a bilayer of α-In2Se3-type Al2Se3 (fourfold side down) on α-In2Se3-type Al2Se3 (fourfold side up) with its upper layer shifted 5/6 of the cell's long diagonal from AcBbA AcCbA stacking, sites lettered from the bottom, anions in capitals, AcBbA BaAcB is at 1/3 by r²SCAN+rVV10 (remark: not checked against measurements) -> energy relative to AcBbA BaAcB stacking 37.67 meV per unit cell, interlayer spacing between the facing atomic planes 3.675 Å